Calculated properties

rev-vdW-DF2 run on Hf2ZrSnS8 (P2/m) finished: energy relative to the ordered P2 structure = -0.769 meV per atom
PET-MAD-S 1.6+D3(BJ) (machine-learned potential) run on HfGe3O8 (Cc) finished: energy relative to the ordered P2 structure = 6.897 meV per atom